Computed values

At the r2SCAN+rVV10 level, the polar Pca2₁ phase of HfO₂ with 3.12 cat.% La and 3.12 cat.% V (stress-free, one Hf₃₀LaVO₆₄ SQS, homogeneous ferroelectric reversal along the tetragonal-mediated path) (remark: this method missed its lab check; the tetragonal structure is distorted; real films switch at far lower fields) shows an intrinsic coercive field for forward switching, from the steepest slope of the energy path of 17.8 MV/cm and an E_c (intrinsic, max. path slope, backward) of 14.1 MV/cm. At the DFT-PBEsol level, wurtzite-structure ZnO with 12.5% cation-site occupancy by lanthanum and 6.25% charge-compensating metal-site vacancies (zero stress, single Zn₃₉La₆O₄₈ SQS, homogeneous polarization switching via the nonpolar h-BN-like phase) (remark: the same calculation in r2SCAN+rVV10 missed its lab check; real films switch at far lower fields) shows an intrinsic coercive field for forward switching, from the steepest slope of the energy path of 18.7 MV/cm and an E_c (intrinsic, max. path slope, backward) of 15.4 MV/cm. At the DFT-PBEsol level, vacancy-compensated Sr-doped Pca2₁ Hf₀.₅Zr₀.₅O₂, Sr on 3.12% of cation sites and vacancies on 1.56% of O sites ((001) film with ε_xx = ε_yy = +2% in the film plane, one Zr₁₆Hf₁₅SrO₆₃ SQS supercell, homogeneous reversal, former spacer layers carrying the polarization afterwards and former polar layers acting as spacers) (remark: the same calculation in r2SCAN+rVV10 missed its lab check; real films switch at far lower fields) shows an intrinsic coercive field for forward switching, from the steepest slope of the energy path of 17.2 MV/cm and an E_c (intrinsic, max. path slope, backward) of 12.7 MV/cm. According to DFT (r2SCAN), polar orthorhombic (Pca21) Hf0.5Zr0.5O2 with Se on 3.12% of the anion sites (stress-free, one quasi-random Hf16Zr16O62Se2 cell, uniform polarization reversal with oxygen crossing the cation planes, through Pbcm) (remark: the same calculation in r2SCAN+rVV10 missed its lab check; real films switch at far lower fields) has an intrinsic coercive field for forward switching, from the steepest slope of the energy path of 12.2 MV/cm and an E_c (intrinsic, max. path slope, backward) of 12.3 MV/cm. At the DFT-PBEsol level, wurtzite AlN co-doped with Ga (12.5% of cation sites) and La (12.5% of cation sites) (zero stress, single Al₃₆Ga₆La₆N₄₈ SQS, homogeneous polarization switching via the nonpolar h-BN-like phase) (remark: the same calculation in r2SCAN+rVV10 missed its lab check; real films switch at far lower fields) shows an intrinsic coercive field for forward switching, from the steepest slope of the energy path of 28.1 MV/cm and an E_c (intrinsic, max. path slope, backward) of 28.1 MV/cm. According to DFT (LDA), wurtzite AlN with 33.3% Y on the cation sublattice ((0001) thin film, in-plane biaxial strain +3%, one Al₃₂Y₁₆N₄₈ quasirandom supercell, homogeneous ferroelectric switching along the path through the planar h-BN-like configuration) (remark: the same calculation in r2SCAN+rVV10 missed its lab check; real films switch at far lower fields) has an intrinsic coercive field for forward switching, from the steepest slope of the energy path of 17.2 MV/cm and an E_c (intrinsic, max. path slope, backward) of 17.3 MV/cm. According to r2SCAN+rVV10, Hf,C-codoped wurtzite Al₀.₆₇Sc₀.₃₃N with 4.17% of the cation sites occupied by Hf and 4.17% of the anion sites by C (zero stress, single Al₃₀Sc₁₆Hf₂C₂N₄₆ SQS, homogeneous polarization switching via the nonpolar h-BN-like phase) (remark: this method missed its lab check; real films switch at far lower fields) has an intrinsic coercive field for forward switching, from the steepest slope of the energy path of 11.4 MV/cm and an E_c (intrinsic, max. path slope, backward) of 10.5 MV/cm. According to DFT (r2SCAN), the polar Pca2₁ phase of HfO₂ with 3.12 cat.% Sc and 3.12 cat.% V (stress-free, one Hf₃₀ScVO₆₄ SQS, homogeneous ferroelectric reversal along the tetragonal-mediated path) (remark: the same calculation in r2SCAN+rVV10 missed its lab check; real films switch at far lower fields) has an intrinsic coercive field for forward switching, from the steepest slope of the energy path of 18.1 MV/cm and an E_c (intrinsic, max. path slope, backward) of 15.8 MV/cm. According to DFT (LDA), wurtzite AlN co-doped with Zn (16.7% of cation sites) and Hf (16.7% of cation sites) ((0001) thin film, in-plane biaxial strain -3%, one Al₃₂Zn₈Hf₈N₄₈ quasirandom supercell, homogeneous ferroelectric switching along the path through the planar h-BN-like configuration) (remark: the same calculation in r2SCAN+rVV10 missed its lab check; real films switch at far lower fields) has an intrinsic coercive field for forward switching, from the steepest slope of the energy path of 43.0 MV/cm and an E_c (intrinsic, max. path slope, backward) of 39.9 MV/cm. According to DFT-PBEsol, vacancy-compensated Sr-doped Pca2₁ HfO₂, Sr on 6.25% of cation sites and vacancies on 3.12% of O sites ((001) film with ε_xx = ε_yy = 0% in the film plane, one Hf₃₀Sr₂O₆₂ SQS supercell, homogeneous reversal, former spacer layers carrying the polarization afterwards and former polar layers acting as spacers) (remark: the same calculation in r2SCAN+rVV10 missed its lab check; real films switch at far lower fields) has an intrinsic coercive field for forward switching, from the steepest slope of the energy path of 8.1 MV/cm and an E_c (intrinsic, max. path slope, backward) of 5.3 MV/cm. According to DFT (LDA), polar orthorhombic (Pca21) ZrO2 with uncompensated vacancies on 3.12% of the O sites ((001) film at -2% biaxial strain, Zr32O62 cell, uniform polarization reversal through the tetragonal structure) (remark: the same calculation in r2SCAN+rVV10 missed its lab check; real films switch at far lower fields) has an intrinsic coercive field for forward switching, from the steepest slope of the energy path of 11.0 MV/cm and an E_c (intrinsic, max. path slope, backward) of 11.6 MV/cm. At the DFT (r2SCAN) level, wurtzite GaN co-doped with Zn (12.5% of cation sites) and Sn (12.5% of cation sites) (zero stress, single Ga₃₆Zn₆Sn₆N₄₈ SQS, homogeneous polarization switching via the nonpolar h-BN-like phase) (remark: the same calculation in r2SCAN+rVV10 missed its lab check; real films switch at far lower fields) shows an intrinsic coercive field for forward switching, from the steepest slope of the energy path of 31.8 MV/cm and an E_c (intrinsic, max. path slope, backward) of 31.6 MV/cm. At the DFT-PBEsol level, wurtzite ZnO with Li on 4.17% of the cation sites and Y on 4.17% of the cation sites (stress-free, one quasi-random Zn44Li2Y2O48 cell, uniform polarization reversal through the layered hexagonal structure) (remark: the same calculation in r2SCAN+rVV10 missed its lab check; real films switch at far lower fields) shows an intrinsic coercive field for forward switching, from the steepest slope of the energy path of 15.4 MV/cm and an E_c (intrinsic, max. path slope, backward) of 15.6 MV/cm. At the DFT (LDA) level, polar orthorhombic (Pca21) Hf0.5Zr0.5O2 with Mg on 3.12% of the cation sites and compensating vacancies on 1.56% of the O sites ((001) film at +1% biaxial strain, one quasi-random Zr16Hf15MgO63 cell, uniform polarization reversal with the polar and spacer layers swapping roles) (remark: the same calculation in r2SCAN+rVV10 missed its lab check; real films switch at far lower fields) shows an intrinsic coercive field for forward switching, from the steepest slope of the energy path of 27.8 MV/cm and an E_c (intrinsic, max. path slope, backward) of 29.3 MV/cm. At the DFT-PBEsol level, vacancy-compensated Sr-doped Pca2₁ Hf₀.₅Zr₀.₅O₂, Sr on 6.25% of cation sites and vacancies on 3.12% of O sites ((001) film with ε_xx = ε_yy = -2% in the film plane, one Hf₁₅Zr₁₅Sr₂O₆₂ SQS supercell, homogeneous reversal, former spacer layers carrying the polarization afterwards and former polar layers acting as spacers) (remark: the same calculation in r2SCAN+rVV10 missed its lab check; real films switch at far lower fields) shows an intrinsic coercive field for forward switching, from the steepest slope of the energy path of 7.0 MV/cm and an E_c (intrinsic, max. path slope, backward) of 1.5 MV/cm. According to r2SCAN+rVV10, the polar Pca2₁ phase of HfO₂ with 9.38 cat.% Y and 9.38 cat.% V (no applied stress, Hf₂₆Y₃V₃O₆₄ quasirandom supercell (one configuration), homogeneous reversal via polar-spacer layer interchange) (remark: this method missed its lab check; another path to the same state is lower; real films switch at far lower fields) has an intrinsic coercive field for forward switching, from the steepest slope of the energy path of 9.9 MV/cm and an E_c (intrinsic, max. path slope, backward) of 7.7 MV/cm.